Relaxed structures from a DFT study of the reaction O-H* + Si2H6 → O-SiH3* + SiH4 (first ligand exchange) on amorphous InGaZnO4 with 6.9 OH per nm²

They can include metastable forms, forms that only their symmetry keeps from distorting, and reference structures, such as a clean host or a free molecule. Many lattices were held, and may come from another functional. Learned potentials proposed many of the starting structures, and made any amorphous part.

A slab (12 Ga, 20 H, 12 In, 55 O, 2 Si and 12 Zn atoms), relaxed in r2SCAN+rVV10 with the first 49 atoms held:
113
Lattice="10.829 0 0 0.3179 10.7511 0 0 0 27.5" pbc="T T F"
H 6.159 1.301 6.038
H 9.985 6.903 6
O 6.706 1.677 6.732
H 1.832 8.44 6.737
O 10.09 6.826 6.95
O 8.868 9.608 7.05
H 6.772 5.285 7.134
O 2.513 8.651 7.381
H 3.297 10.146 7.561
Zn 3.717 7.121 7.902
Zn 6.086 3.032 8.03
O 6.423 4.947 7.963
O 2.601 5.678 8.016
In 7.698 0.346 8.124
Zn 0.766 6.134 8.088
Ga 9.493 8.29 8.071
O 3.888 10.652 8.162
O 5.386 7.717 8.442
O 4.489 2.702 9.114
O 0.259 7.92 9.051
O 1.716 3.176 9.243
Zn 1.709 9.127 9.236
Ga 4.83 9.322 9.173
O 7.258 2.042 9.269
In 2.622 1.39 9.402
H 9.552 5.044 9.396
O 10.501 5.272 9.447
O 8.415 7.617 9.45
O 6.345 10.305 9.376
In 3.377 4.463 9.578
In 6.727 6.307 9.645
O 9.246 10.39 9.787
O 0.994 0.127 9.881
O 3.435 8.628 10.243
In 5.629 1.426 10.6
O 8.09 4.944 10.619
O 4.987 5.459 10.582
Ga 10.218 0.599 10.681
O 9.913 2.411 10.734
Zn 8.079 2.971 10.749
In 10.23 7.105 10.838
In 7.68 9.351 10.783
In 0.573 3.853 10.89
O 3.678 0.929 11.12
O 2.184 5.177 11.183
Zn 4.381 7.154 11.381
O 6.286 7.765 11.385
O 6.467 2.804 11.964
Zn 2.419 8.978 11.968
O 0.568 8.509 11.877
O 6.584 0.073 11.972
O 1.539 2.357 12.116
O 10.397 5.532 12.22
Zn 5.656 4.573 12.301
Ga 8.668 4.973 12.447
O 8.774 8.313 12.433
O 9.945 0.351 12.524
Ga 2.897 1.19 12.869
O 3.304 7.314 12.911
Ga 7.125 7.546 13.101
Ga 10.277 9.34 13.085
O 8.892 3.293 13.228
O 7.162 5.709 13.224
In 2.285 5.43 13.287
O 3.051 10.098 13.337
In 10.75 2.179 13.448
In 6.566 1.27 13.591
O 4.231 4.575 13.666
O 4.467 1.624 13.875
O 6.014 8.503 14.218
Zn 4.107 8.598 14.164
O 1.635 1.343 14.458
O 0.94 4.065 14.533
Ga 4.715 3.218 14.775
O 10.84 9.641 14.82
O 1.325 6.58 14.857
O 7.493 0.058 15.037
O 6.589 2.926 15.047
Ga 8.397 3.354 15.045
Zn 1.925 10.296 15.182
H 1.877 7.257 15.309
O 8.422 7.903 15.384
O 9.767 2.127 15.473
O 9.075 4.949 15.605
Ga 7.105 9.195 15.552
Zn 9.275 0.321 15.765
Ga 0.186 5.336 15.781
O 2.916 8.673 15.752
In 1.459 2.556 16.111
H 4.529 6.047 16.181
Zn 10.344 8.416 16.207
O 3.605 3.142 16.302
Ga 8.51 6.442 16.547
H 3.357 8.734 16.608
O 1.475 0.654 17.021
O 10.342 6.702 16.964
H 4.032 2.738 17.072
O 0.689 4.144 17.246
O 6.31 9.137 17.193
O 9.989 10.017 17.356
H 0.734 0.394 17.587
Si 4.3 5.951 17.647
H 6.205 10 17.604
H 6.671 3.79 17.678
O 7.165 6.438 17.742
H 6.832 7.352 17.819
H 1.241 4.571 17.912
H 2.853 5.649 17.851
H 9.325 9.919 18.045
H 4.515 7.282 18.268
Si 5.643 4.306 18.614
H 4.779 3.106 18.907
H 6.239 4.698 19.909

A slab (12 Ga, 20 H, 12 In, 55 O, 2 Si and 12 Zn atoms), relaxed in r2SCAN+rVV10 with the first 49 atoms held:
113
Lattice="10.829 0 0 0.3179 10.7511 0 0 0 27.5" pbc="T T F"
H 6.159 1.301 6.038
H 9.985 6.903 6
O 6.706 1.677 6.732
H 1.832 8.44 6.737
O 10.09 6.826 6.95
O 8.868 9.608 7.05
H 6.772 5.285 7.134
O 2.513 8.651 7.381
H 3.297 10.146 7.561
Zn 3.717 7.121 7.902
Zn 6.086 3.032 8.03
O 6.423 4.947 7.963
O 2.601 5.678 8.016
In 7.698 0.346 8.124
Zn 0.766 6.134 8.088
Ga 9.493 8.29 8.071
O 3.888 10.652 8.162
O 5.386 7.717 8.442
O 4.489 2.702 9.114
O 0.259 7.92 9.051
O 1.716 3.176 9.243
Zn 1.709 9.127 9.236
Ga 4.83 9.322 9.173
O 7.258 2.042 9.269
In 2.622 1.39 9.402
H 9.552 5.044 9.396
O 10.501 5.272 9.447
O 8.415 7.617 9.45
O 6.345 10.305 9.376
In 3.377 4.463 9.578
In 6.727 6.307 9.645
O 9.246 10.39 9.787
O 0.994 0.127 9.881
O 3.435 8.628 10.243
In 5.629 1.426 10.6
O 8.09 4.944 10.619
O 4.987 5.459 10.582
Ga 10.218 0.599 10.681
O 9.913 2.411 10.734
Zn 8.079 2.971 10.749
In 10.23 7.105 10.838
In 7.68 9.351 10.783
In 0.573 3.853 10.89
O 3.678 0.929 11.12
O 2.184 5.177 11.183
Zn 4.381 7.154 11.381
O 6.286 7.765 11.385
O 6.467 2.804 11.964
Zn 2.419 8.978 11.968
O 0.558 8.51 11.888
O 6.587 0.074 11.977
O 1.544 2.359 12.119
O 10.4 5.53 12.215
Zn 5.662 4.571 12.3
O 9.961 0.341 12.534
Ga 8.676 4.968 12.451
O 8.761 8.307 12.491
Ga 2.9 1.191 12.875
O 3.309 7.322 12.909
Ga 7.09 7.536 13.073
Ga 10.283 9.335 13.118
O 8.896 3.275 13.212
O 7.171 5.707 13.224
In 2.307 5.437 13.284
O 3.043 10.106 13.327
In 10.757 2.177 13.447
In 6.573 1.283 13.596
O 4.257 4.6 13.67
O 4.469 1.639 13.887
O 6.016 8.443 14.228
Zn 4.1 8.618 14.17
O 1.63 1.333 14.463
O 0.987 4.09 14.528
Ga 4.726 3.231 14.783
O 1.296 6.656 14.804
O 10.788 9.601 14.881
O 7.476 0.041 15.037
O 6.609 2.962 15.039
Ga 8.421 3.383 15.039
Zn 1.898 10.29 15.214
H 1.849 7.297 15.295
O 9.129 5.032 15.439
O 9.775 2.147 15.478
Ga 6.906 9.28 15.63
Ga 0.217 5.394 15.731
Zn 9.247 0.334 15.758
O 2.975 8.736 15.79
O 8.234 8.043 15.935
In 1.482 2.562 16.109
O 3.62 3.121 16.297
Zn 10.232 8.473 16.377
H 3.595 8.999 16.494
H 3.756 5.952 16.605
Ga 8.494 6.359 16.599
O 5.581 9.621 16.835
H 3.708 3.882 16.887
O 1.421 0.681 17.036
O 10.315 6.679 16.992
H 5.548 10.554 17.07
O 0.97 4.31 17.174
O 10.029 10.145 17.43
H 0.639 0.426 17.55
H 8.051 3.224 17.626
O 7.232 5.669 17.68
H 0.547 4.401 18.033
Si 3.47 6.449 17.979
H 2.085 6.963 18.053
H 9.367 10.092 18.125
H 5.748 3.649 18.182
Si 7.126 4.184 18.319
H 4.453 7.49 18.343
H 3.603 5.291 18.905
H 7.495 4.178 19.758

A slab (12 Ga, 20 H, 12 In, 55 O, 2 Si and 12 Zn atoms), relaxed in r2SCAN+rVV10 with the first 49 atoms held:
113
Lattice="10.829 0 0 0.3179 10.7511 0 0 0 27.5" pbc="T T F"
H 6.159 1.301 6.038
H 9.985 6.903 6
O 6.706 1.677 6.732
H 1.831 8.44 6.737
O 10.09 6.826 6.95
O 8.868 9.608 7.05
H 6.772 5.285 7.134
O 2.513 8.651 7.381
H 3.297 10.146 7.561
Zn 3.717 7.121 7.902
Zn 6.086 3.032 8.03
O 6.423 4.947 7.963
O 2.601 5.678 8.016
In 7.698 0.346 8.124
Zn 0.766 6.134 8.088
Ga 9.493 8.29 8.071
O 3.888 10.652 8.162
O 5.386 7.717 8.442
O 4.489 2.702 9.114
O 0.259 7.92 9.051
O 1.716 3.176 9.243
Zn 1.709 9.127 9.236
Ga 4.83 9.322 9.173
O 7.258 2.042 9.269
In 2.622 1.39 9.402
H 9.552 5.044 9.396
O 10.501 5.272 9.447
O 6.345 10.305 9.376
O 8.415 7.617 9.45
In 3.377 4.463 9.578
In 6.727 6.307 9.645
O 9.246 10.389 9.787
O 0.994 0.127 9.881
O 3.435 8.629 10.243
In 5.629 1.426 10.6
O 8.09 4.944 10.619
O 4.987 5.459 10.582
Ga 10.218 0.599 10.681
O 9.913 2.411 10.734
Zn 8.079 2.971 10.749
In 10.23 7.105 10.838
In 7.68 9.351 10.783
In 0.573 3.853 10.89
O 3.678 0.929 11.12
O 2.184 5.177 11.183
Zn 4.381 7.154 11.381
O 6.287 7.765 11.385
O 6.467 2.804 11.964
Zn 2.419 8.977 11.968
O 0.554 8.514 11.888
O 6.582 0.07 11.983
O 1.537 2.358 12.124
O 10.409 5.54 12.217
Zn 5.667 4.57 12.291
Ga 8.681 4.986 12.438
O 9.956 0.343 12.533
O 8.753 8.307 12.492
Ga 2.892 1.192 12.872
O 3.307 7.327 12.905
Ga 7.082 7.534 13.075
Ga 10.273 9.336 13.113
O 8.91 3.301 13.194
O 7.176 5.706 13.226
In 2.302 5.443 13.281
O 3.046 10.109 13.324
In 10.753 2.177 13.462
In 6.537 1.25 13.619
O 4.262 4.62 13.665
O 4.45 1.66 13.894
O 6.002 8.431 14.232
Zn 4.086 8.622 14.183
O 1.626 1.331 14.469
O 0.977 4.067 14.538
Ga 4.739 3.258 14.777
O 1.297 6.622 14.796
O 10.739 9.602 14.882
O 6.61 2.95 15.042
Ga 8.413 3.391 15.001
O 7.398 0.005 15.092
Zn 1.845 10.299 15.209
H 1.827 7.314 15.26
O 9.719 2.12 15.458
O 9.125 4.995 15.531
Ga 0.227 5.382 15.75
O 2.827 8.682 15.711
Ga 6.877 9.212 15.674
Zn 9.185 0.32 15.767
O 8.208 7.987 16.007
In 1.533 2.572 16.111
O 3.652 3.17 16.307
H 5.125 6.621 16.448
Zn 10.215 8.469 16.386
H 3.327 8.786 16.532
Ga 8.532 6.322 16.72
H 3.763 3.909 16.924
O 5.502 9.466 16.855
O 1.424 0.689 17.035
O 10.363 6.686 17.004
O 0.986 4.299 17.182
H 5.435 10.375 17.165
O 10.001 10.146 17.434
H 0.64 0.455 17.556
O 7.378 5.639 17.931
Si 4.681 6.558 17.867
H 3.271 7.047 17.902
H 7.457 4.684 18.023
H 0.612 4.412 18.06
H 9.346 10.078 18.136
H 4.59 5.113 18.244
H 7.271 8.232 18.808
Si 5.982 7.767 19.378
H 5.233 8.958 19.859
H 6.279 6.922 20.565

A slab (12 Ga, 20 H, 12 In, 55 O, 2 Si and 12 Zn atoms), relaxed in r2SCAN+rVV10 with the first 49 atoms held:
113
Lattice="10.829 0 0 0.3179 10.7511 0 0 0 27.5" pbc="T T F"
H 6.159 1.301 6.038
H 9.985 6.903 6
O 6.706 1.677 6.732
H 1.831 8.44 6.737
O 10.09 6.826 6.95
O 8.868 9.608 7.05
H 6.772 5.285 7.134
O 2.513 8.651 7.381
H 3.297 10.146 7.561
Zn 3.717 7.121 7.902
Zn 6.086 3.032 8.03
O 6.423 4.947 7.963
O 2.601 5.678 8.016
In 7.698 0.346 8.124
Zn 0.766 6.134 8.088
Ga 9.493 8.29 8.071
O 3.888 10.652 8.162
O 5.386 7.717 8.442
O 4.489 2.702 9.114
O 0.259 7.92 9.051
O 1.716 3.176 9.243
Zn 1.709 9.127 9.236
Ga 4.83 9.322 9.173
O 7.258 2.042 9.269
In 2.622 1.39 9.402
H 9.552 5.044 9.396
O 10.501 5.272 9.447
O 6.345 10.305 9.376
O 8.415 7.617 9.45
In 3.377 4.463 9.578
In 6.727 6.307 9.645
O 9.246 10.389 9.787
O 0.994 0.127 9.881
O 3.435 8.629 10.243
In 5.629 1.426 10.6
O 8.09 4.944 10.619
O 4.987 5.459 10.582
Ga 10.218 0.599 10.681
O 9.913 2.411 10.734
Zn 8.079 2.971 10.749
In 10.23 7.105 10.838
In 7.68 9.351 10.783
In 0.573 3.853 10.89
O 3.678 0.929 11.12
O 2.184 5.177 11.183
Zn 4.381 7.154 11.381
O 6.287 7.765 11.385
O 6.467 2.804 11.964
Zn 2.419 8.977 11.968
O 0.566 8.506 11.883
O 6.582 0.073 11.98
O 1.537 2.359 12.124
O 10.404 5.535 12.221
Zn 5.664 4.574 12.299
Ga 8.676 4.976 12.443
O 8.771 8.312 12.446
O 9.953 0.345 12.529
Ga 2.89 1.194 12.872
O 3.294 7.317 12.903
Ga 7.119 7.544 13.091
Ga 10.28 9.335 13.096
O 8.9 3.29 13.205
O 7.175 5.71 13.226
In 2.288 5.433 13.285
O 3.04 10.107 13.332
In 10.75 2.176 13.455
In 6.529 1.262 13.606
O 4.252 4.616 13.671
O 4.44 1.652 13.899
Zn 4.098 8.612 14.147
O 6 8.488 14.195
O 1.63 1.334 14.471
O 0.958 4.068 14.533
Ga 4.717 3.249 14.785
O 1.306 6.604 14.845
O 10.808 9.628 14.847
O 6.589 2.942 15.033
Ga 8.393 3.356 15.016
O 7.416 0.047 15.081
Zn 1.897 10.289 15.203
H 1.856 7.28 15.303
O 9.741 2.118 15.465
O 8.379 7.925 15.464
O 9.108 4.945 15.556
Ga 7.019 9.179 15.583
Zn 9.219 0.317 15.744
O 2.92 8.676 15.733
Ga 0.193 5.351 15.758
In 1.481 2.553 16.117
O 3.603 3.187 16.302
Zn 10.27 8.429 16.261
Ga 8.449 6.392 16.519
H 3.39 8.739 16.574
H 3.686 3.947 16.89
O 1.405 0.658 17.031
O 10.29 6.68 16.98
O 6.047 9.049 17.121
O 0.92 4.263 17.203
O 9.916 10.051 17.373
H 0.635 0.409 17.564
O 7.042 6.086 17.579
H 5.953 9.885 17.588
H 6.568 6.92 17.714
H 0.436 4.315 18.036
H 9.244 9.97 18.056
H 2.339 6.485 18.238
H 1.373 8.691 18.174
Si 1.623 7.51 19.041
H 10.19 5.278 19.469
H 9.284 7.526 19.487
Si 10.437 6.684 19.891
H 2.533 7.948 20.133
H 10.473 6.667 21.38

A slab (12 Ga, 20 H, 12 In, 55 O, 2 Si and 12 Zn atoms), relaxed in r2SCAN+rVV10 with the first 49 atoms held:
113
Lattice="10.829 0 0 0.3179 10.7511 0 0 0 27.5" pbc="T T F"
H 6.159 1.301 6.038
H 9.985 6.903 6
O 6.706 1.677 6.732
H 1.831 8.44 6.737
O 10.09 6.826 6.95
O 8.868 9.608 7.05
H 6.772 5.285 7.134
O 2.513 8.651 7.381
H 3.297 10.146 7.561
Zn 3.717 7.121 7.902
Zn 6.086 3.032 8.03
O 6.423 4.947 7.963
O 2.601 5.678 8.016
In 7.698 0.346 8.124
Zn 0.766 6.134 8.088
Ga 9.493 8.29 8.071
O 3.888 10.652 8.162
O 5.386 7.717 8.442
O 4.489 2.702 9.114
O 0.259 7.92 9.051
O 1.716 3.176 9.243
Zn 1.709 9.127 9.236
Ga 4.83 9.322 9.173
O 7.258 2.042 9.269
In 2.622 1.39 9.402
H 9.552 5.044 9.396
O 10.501 5.272 9.447
O 6.345 10.305 9.376
O 8.415 7.617 9.45
In 3.377 4.463 9.578
In 6.727 6.307 9.645
O 9.246 10.389 9.787
O 0.994 0.127 9.881
O 3.435 8.629 10.243
In 5.629 1.426 10.6
O 8.09 4.944 10.619
O 4.987 5.459 10.582
Ga 10.218 0.599 10.681
O 9.913 2.411 10.734
Zn 8.079 2.971 10.749
In 10.23 7.105 10.838
In 7.68 9.351 10.783
In 0.573 3.853 10.89
O 3.678 0.929 11.12
O 2.184 5.177 11.183
Zn 4.381 7.154 11.381
O 6.287 7.765 11.385
O 6.467 2.804 11.964
Zn 2.419 8.977 11.968
O 0.568 8.504 11.884
O 6.584 0.074 11.978
O 1.541 2.364 12.128
O 10.403 5.532 12.222
Zn 5.664 4.577 12.299
Ga 8.675 4.972 12.446
O 8.776 8.316 12.433
O 9.96 0.347 12.53
Ga 2.893 1.197 12.872
O 3.293 7.319 12.904
Ga 7.129 7.549 13.103
Ga 10.28 9.337 13.091
O 8.899 3.277 13.2
O 7.174 5.711 13.226
In 2.285 5.438 13.284
O 3.026 10.113 13.333
In 10.755 2.176 13.456
In 6.533 1.266 13.6
O 4.248 4.614 13.67
O 4.443 1.65 13.898
Zn 4.093 8.621 14.142
O 5.991 8.518 14.179
O 1.636 1.346 14.48
O 0.957 4.075 14.541
Ga 4.717 3.248 14.783
O 1.292 6.616 14.839
O 10.804 9.63 14.844
O 6.588 2.939 15.034
Ga 8.391 3.341 15.011
O 7.433 0.057 15.073
Zn 1.885 10.298 15.201
H 1.842 7.295 15.29
O 8.359 7.902 15.366
O 9.749 2.12 15.474
O 9.104 4.933 15.526
Ga 7.032 9.19 15.558
O 2.913 8.687 15.727
Zn 9.232 0.32 15.764
Ga 0.182 5.362 15.757
In 1.477 2.574 16.121
Zn 10.243 8.413 16.224
O 3.607 3.184 16.303
Ga 8.412 6.383 16.453
H 3.358 8.732 16.582
H 3.706 3.938 16.898
O 1.392 0.677 17.033
O 10.234 6.677 16.957
O 6.156 9.042 17.149
O 0.943 4.305 17.213
O 9.865 10.007 17.376
O 6.97 6.075 17.465
H 0.659 0.437 17.617
H 6.534 6.922 17.646
H 5.997 9.886 17.583
H 1.5 8.381 17.937
H 0.447 4.35 18.038
H 9.14 9.906 18.001
H 8.885 7.74 19.215
Si 1.204 8.347 19.392
H 10.19 5.727 19.638
Si 10.076 7.183 19.904
H 1.112 9.744 19.888
H 2.356 7.697 20.073
H 9.847 7.338 21.368

A slab (12 Ga, 20 H, 12 In, 55 O, 2 Si and 12 Zn atoms), relaxed in r2SCAN+rVV10 with the first 49 atoms held:
113
Lattice="10.829 0 0 0.3179 10.7511 0 0 0 27.5" pbc="T T F"
H 6.159 1.301 6.038
H 9.985 6.903 6
O 6.706 1.677 6.732
H 1.832 8.44 6.737
O 10.09 6.826 6.95
O 8.868 9.608 7.05
H 6.772 5.285 7.134
O 2.513 8.651 7.381
H 3.297 10.146 7.561
Zn 3.717 7.121 7.902
Zn 6.086 3.032 8.03
O 6.423 4.947 7.963
O 2.601 5.678 8.016
In 7.698 0.346 8.124
Zn 0.766 6.134 8.088
Ga 9.493 8.29 8.071
O 3.888 10.652 8.162
O 5.386 7.717 8.442
O 4.489 2.702 9.114
O 0.259 7.92 9.051
O 1.716 3.176 9.243
Zn 1.709 9.127 9.236
Ga 4.83 9.322 9.173
O 7.258 2.042 9.269
In 2.622 1.39 9.402
H 9.552 5.044 9.396
O 10.501 5.272 9.447
O 8.415 7.617 9.45
O 6.345 10.305 9.376
In 3.377 4.463 9.578
In 6.727 6.307 9.645
O 9.246 10.39 9.787
O 0.994 0.127 9.881
O 3.435 8.628 10.243
In 5.629 1.426 10.6
O 8.09 4.944 10.619
O 4.987 5.459 10.582
Ga 10.218 0.599 10.681
O 9.913 2.411 10.734
Zn 8.079 2.971 10.749
In 10.23 7.105 10.838
In 7.68 9.351 10.783
In 0.573 3.853 10.89
O 3.678 0.929 11.12
O 2.184 5.177 11.183
Zn 4.381 7.154 11.381
O 6.286 7.765 11.385
O 6.467 2.804 11.964
Zn 2.419 8.978 11.968
O 0.567 8.507 11.882
O 6.588 0.075 11.979
O 1.542 2.361 12.122
O 10.402 5.53 12.219
Zn 5.667 4.577 12.299
Ga 8.675 4.968 12.45
O 8.773 8.314 12.443
O 9.954 0.347 12.529
Ga 2.896 1.192 12.871
O 3.298 7.318 12.905
Ga 7.122 7.545 13.094
Ga 10.28 9.337 13.093
O 8.896 3.28 13.22
O 7.174 5.71 13.226
In 2.294 5.43 13.283
O 3.042 10.104 13.334
In 10.756 2.178 13.453
In 6.551 1.272 13.601
O 4.254 4.61 13.67
O 4.456 1.641 13.886
O 6.003 8.495 14.198
Zn 4.099 8.612 14.151
O 1.637 1.336 14.465
O 0.965 4.07 14.537
Ga 4.714 3.235 14.776
O 1.318 6.611 14.835
O 10.813 9.632 14.842
O 6.592 2.952 15.038
Ga 8.406 3.355 15.041
O 7.434 0.055 15.081
Zn 1.903 10.292 15.197
H 1.871 7.284 15.293
O 8.385 7.926 15.444
O 9.764 2.119 15.475
O 9.122 4.959 15.535
Ga 7.033 9.188 15.577
O 2.92 8.678 15.746
Zn 9.234 0.317 15.755
Ga 0.213 5.363 15.761
In 1.472 2.549 16.116
Zn 10.293 8.422 16.248
O 3.599 3.141 16.285
Ga 8.489 6.405 16.512
H 3.395 8.75 16.583
H 3.692 3.897 16.884
O 1.404 0.653 17.029
O 10.311 6.685 16.977
O 6.084 9.041 17.129
O 0.964 4.283 17.204
O 9.958 10.042 17.374
H 0.624 0.396 17.545
H 8.115 3.393 17.561
O 7.114 6.165 17.642
H 6.009 9.87 17.611
H 6.512 1.596 17.719
H 6.635 7.006 17.721
H 4.709 4.995 17.895
H 0.492 4.339 18.041
H 9.301 9.969 18.072
Si 7.05 2.796 18.412
Si 5.37 4.297 19.028
H 7.719 2.327 19.658
H 4.313 3.473 19.684
H 5.847 5.288 20.016

A slab (12 Ga, 20 H, 12 In, 55 O, 2 Si and 12 Zn atoms), relaxed in r2SCAN+rVV10 with the first 49 atoms held:
113
Lattice="10.829 0 0 0.3179 10.7511 0 0 0 27.5" pbc="T T F"
H 6.159 1.301 6.038
H 9.985 6.903 6
O 6.706 1.677 6.732
H 1.831 8.44 6.737
O 10.09 6.826 6.95
O 8.868 9.608 7.05
H 6.772 5.285 7.134
O 2.513 8.651 7.381
H 3.297 10.146 7.561
Zn 3.717 7.121 7.902
Zn 6.086 3.032 8.03
O 6.423 4.947 7.963
O 2.601 5.678 8.016
In 7.698 0.346 8.124
Zn 0.766 6.134 8.088
Ga 9.493 8.29 8.071
O 3.888 10.652 8.162
O 5.386 7.717 8.442
O 4.489 2.702 9.114
O 0.259 7.92 9.051
O 1.716 3.176 9.243
Zn 1.709 9.127 9.236
Ga 4.83 9.322 9.173
O 7.258 2.042 9.269
In 2.622 1.39 9.402
H 9.552 5.044 9.396
O 10.501 5.272 9.447
O 6.345 10.305 9.376
O 8.415 7.617 9.45
In 3.377 4.463 9.578
In 6.727 6.307 9.645
O 9.246 10.389 9.787
O 0.994 0.127 9.881
O 3.435 8.629 10.243
In 5.629 1.426 10.6
O 8.09 4.944 10.619
O 4.987 5.459 10.582
Ga 10.218 0.599 10.681
O 9.913 2.411 10.734
Zn 8.079 2.971 10.749
In 10.23 7.105 10.838
In 7.68 9.351 10.783
In 0.573 3.853 10.89
O 3.678 0.929 11.12
O 2.184 5.177 11.183
Zn 4.381 7.154 11.381
O 6.287 7.765 11.385
O 6.467 2.804 11.964
Zn 2.419 8.977 11.968
O 0.566 8.505 11.884
O 6.588 0.075 11.98
O 1.539 2.36 12.121
O 10.401 5.531 12.22
Zn 5.665 4.576 12.299
Ga 8.674 4.971 12.449
O 8.771 8.314 12.444
O 9.952 0.347 12.528
Ga 2.892 1.193 12.87
O 3.298 7.318 12.905
Ga 7.119 7.546 13.095
Ga 10.279 9.336 13.094
O 8.893 3.283 13.217
O 7.172 5.711 13.226
In 2.29 5.433 13.282
O 3.038 10.105 13.334
In 10.751 2.179 13.451
In 6.546 1.272 13.602
O 4.251 4.612 13.669
O 4.451 1.641 13.888
O 5.999 8.495 14.199
Zn 4.095 8.614 14.153
O 1.633 1.339 14.464
O 0.961 4.074 14.534
Ga 4.709 3.237 14.775
O 1.311 6.617 14.831
O 10.808 9.633 14.843
O 6.587 2.954 15.037
Ga 8.4 3.358 15.037
O 7.429 0.056 15.082
Zn 1.895 10.294 15.195
H 1.865 7.287 15.292
O 8.381 7.929 15.448
O 9.759 2.121 15.47
O 9.117 4.962 15.532
Ga 7.027 9.19 15.578
O 2.914 8.682 15.746
Zn 9.229 0.319 15.755
Ga 0.208 5.366 15.757
In 1.466 2.553 16.114
O 3.594 3.142 16.285
Zn 10.289 8.424 16.251
Ga 8.484 6.406 16.512
H 3.389 8.755 16.583
H 3.694 3.89 16.891
O 1.397 0.658 17.028
O 10.306 6.686 16.976
O 6.08 9.044 17.131
O 0.956 4.287 17.202
O 9.954 10.046 17.375
H 0.62 0.402 17.547
H 8.135 3.375 17.563
O 7.111 6.154 17.642
H 6 9.876 17.608
H 6.527 1.58 17.698
H 6.628 6.992 17.727
H 4.72 4.961 17.935
H 0.481 4.342 18.037
H 9.295 9.971 18.072
Si 7.072 2.766 18.409
Si 5.401 4.263 19.057
H 7.745 2.275 19.644
H 4.359 3.434 19.73
H 5.896 5.252 20.038

A slab (12 Ga, 16 H, 12 In, 55 O, 1 Si and 12 Zn atoms), relaxed in r2SCAN+rVV10 with the first 49 atoms held:
108
Lattice="10.829 0 0 0.3179 10.7511 0 0 0 27.5" pbc="T T F"
H 6.159 1.301 6.038
H 9.985 6.903 6
O 6.706 1.677 6.732
H 1.831 8.44 6.737
O 10.09 6.826 6.95
O 8.868 9.608 7.05
H 6.772 5.285 7.134
O 2.513 8.651 7.381
H 3.297 10.146 7.561
Zn 3.717 7.121 7.902
Zn 6.086 3.032 8.03
O 6.423 4.947 7.963
O 2.601 5.678 8.016
In 7.698 0.346 8.124
Zn 0.766 6.134 8.088
Ga 9.493 8.29 8.071
O 3.888 10.652 8.162
O 5.386 7.717 8.442
O 4.489 2.702 9.114
O 0.259 7.92 9.051
O 1.716 3.176 9.243
Zn 1.709 9.127 9.236
Ga 4.83 9.322 9.173
O 7.258 2.042 9.269
In 2.622 1.39 9.402
H 9.552 5.044 9.396
O 10.501 5.272 9.447
O 6.345 10.305 9.376
O 8.415 7.617 9.45
In 3.377 4.463 9.578
In 6.727 6.307 9.645
O 9.246 10.389 9.787
O 0.994 0.127 9.881
O 3.435 8.629 10.243
In 5.629 1.426 10.6
O 8.09 4.944 10.619
O 4.987 5.459 10.582
Ga 10.218 0.599 10.681
O 9.913 2.411 10.734
Zn 8.079 2.971 10.749
In 10.23 7.105 10.838
In 7.68 9.351 10.783
In 0.573 3.853 10.89
O 3.678 0.929 11.12
O 2.184 5.177 11.183
Zn 4.381 7.154 11.381
O 6.287 7.765 11.385
O 6.467 2.804 11.964
Zn 2.419 8.977 11.968
O 0.56 8.508 11.888
O 6.589 0.075 11.976
O 1.54 2.36 12.124
O 10.404 5.535 12.219
Zn 5.662 4.572 12.298
Ga 8.677 4.976 12.445
O 9.959 0.344 12.534
O 8.762 8.309 12.478
Ga 2.895 1.189 12.874
O 3.302 7.318 12.906
Ga 7.096 7.54 13.078
Ga 10.28 9.336 13.11
O 8.901 3.287 13.206
O 7.175 5.709 13.23
In 2.298 5.435 13.288
O 3.041 10.103 13.333
In 10.757 2.179 13.459
In 6.555 1.273 13.601
O 4.255 4.605 13.667
O 4.459 1.646 13.881
O 6.003 8.469 14.201
Zn 4.089 8.605 14.176
O 1.631 1.333 14.47
O 0.972 4.075 14.537
Ga 4.723 3.237 14.779
O 1.318 6.621 14.841
O 10.79 9.607 14.87
O 6.602 2.957 15.042
Ga 8.409 3.377 15.021
O 7.447 0.043 15.056
Zn 1.896 10.289 15.213
H 1.866 7.288 15.313
O 9.748 2.134 15.476
O 9.125 4.989 15.511
Ga 6.928 9.245 15.612
Zn 9.233 0.321 15.747
Ga 0.219 5.374 15.761
O 8.279 7.999 15.774
O 2.916 8.687 15.765
In 1.495 2.561 16.117
O 3.622 3.121 16.291
Zn 10.248 8.456 16.342
H 5.05 6.405 16.382
H 3.478 8.827 16.541
Ga 8.498 6.367 16.598
O 5.671 9.413 16.92
O 1.415 0.675 17.038
H 3.82 3.775 16.978
O 10.313 6.681 17.006
O 0.96 4.29 17.201
H 5.626 10.308 17.272
O 10.006 10.118 17.411
H 0.627 0.421 17.542
O 7.197 5.826 17.709
Si 5.588 6.014 17.719
H 0.495 4.349 18.041
H 4.96 4.696 18.059
H 9.355 10.07 18.117
H 5.124 6.977 18.743
